Simulation summary

trigonal ZrVF₆ in P-31m was studied in r2SCAN+U, where its highest magnetic moment on any atom equals 2.29 μ_B, its magnetic polarization J equals 0.00 T and its energetic preference for ferromagnetism over the lowest-lying alternative ordering equals -1.2 meV per magnetic atom.

NbCoB in I4/mmm was studied in r2SCAN, where its highest magnetic moment on any atom equals 0.90 μ_B, its magnetic polarization J equals 0.00 T, its magnitude of the spin polarization at the Fermi level equals 0.0 % and its energetic preference for ferromagnetism over the lowest-lying alternative ordering equals -9 meV per magnetic atom.

triclinic Mg₃Fe₉Cr₄O₂₄ in P1 was studied in r2SCAN (remark: the magnetic order is undecided), where its highest magnetic moment on any atom equals 3.82 μ_B, its magnetic polarization J equals 0.33 T and its energetic preference for ferromagnetism over the lowest-lying alternative ordering equals -168 meV per magnetic atom.

RbVO2F in Pmm2 was studied in r2SCAN+rVV10, where its highest magnetic moment on any atom equals 0.64 μ_B, its magnetic polarization J equals 0.00 T and its energetic preference for ferromagnetism over the lowest-lying alternative ordering equals -24.7 meV per magnetic atom.

cubic KFeCr₄Se₈ in F-43m was studied in r2SCAN, where its highest magnetic moment on any atom equals 3.66 μ_B, its magnetic polarization J equals 0.25 T and its energetic preference for ferromagnetism over the lowest-lying alternative ordering equals -57 meV per magnetic atom.

Within r2SCAN, tetragonal FeRu₂O₆ in P4₂/mnm is found to have a highest magnetic moment on any atom of 3.66 μ_B, a magnetic polarization J of 0.00 T, a magnitude of the spin polarization at the Fermi level of 0.0 % and an energetic preference for ferromagnetism over the lowest-lying alternative ordering of -61 meV per magnetic atom.

Within r2SCAN+U, triclinic KTi₂F₆ in P-1 (remark: the magnetic order is undecided) is found to have a highest magnetic moment on any atom of 1.10 μ_B, a magnetic polarization J of 0.26 T and a magnitude of the spin polarization at the Fermi level of 100 %.

Cs4CrS4 in P-421c was studied in PBE, where its highest magnetic moment on any atom equals 1.71 μ_B, its magnetic polarization J equals 0.00 T and its energetic preference for ferromagnetism over the lowest-lying alternative ordering equals 0.0 meV per magnetic atom.